ZB InP, (Sn(In) + V(P)) complex, charge +1, spin 1/2, about Cs symmetry, nucleus: In with 4 P at 2.55 to 2.57 Å, 7.22 Å from the atom with the most spin / HSE (remark: this charge is never the stable one; rough, as it's sensitive to the k-mesh; the isotropic part lacks core polarization) / Fermi contact hyperfine parameter a of ¹¹⁵In 49.5 MHz / ¹¹⁵In dipolar hyperfine coupling T (A∥ = A_iso + 2T) 2.53 MHz
InGaZnO4 in P2/m, W on In's site next to a vacancy of In, Ga and Zn ordered in rows, charge +1, spin 1/2, on the In site with 6 O at a mean 2.19 Å and the In site with 6 O at a mean 2.19 Å, about C1 symmetry, nucleus: In with 6 O at 2.07 to 2.47 Å, 4.05 Å from the atom with the most spin / r²SCAN on HSE06 geometries (remark: the isotropic part lacks core polarization) / Fermi contact hyperfine parameter a of ¹¹⁵In -9.77 MHz / ¹¹⁵In dipolar hyperfine coupling T (A∥ = A_iso + 2T) 0.17 MHz
bixbyite In2O3 in Ia-3, Ga on In's site next to Zn on In's site, charge 0, spin 1/2, on the In site with 6 O at a mean 2.18 Å and the In site with 6 O at a mean 2.19 Å, about C1 symmetry, nucleus: In with 6 O at 2.13 to 2.21 Å, 2.21 Å from the atom with the most spin / r²SCAN on HSE06 geometries (remark: a lower, rearranged state exists; the isotropic part lacks core polarization) / Fermi contact hyperfine parameter a of ¹¹⁵In -107 MHz / ¹¹⁵In dipolar hyperfine coupling T (A∥ = A_iso + 2T) -3.08 MHz